First-principles data

With GW (G₀W₀@PBE), we obtain for SiO₂ (silica) (space group #20) a calculated band-gap energy of 8.79 eV. Experiment gives SiO2 (phase not stated) a band gap of 9.0 eV (indirect).
With DFT-PBE, we obtain for a 2D sheet of BiOI (bismuth oxyiodide) (uniaxial strain of +2% parallel to the shortest primitive vector) a VBM depth below vacuum of 6.18 eV.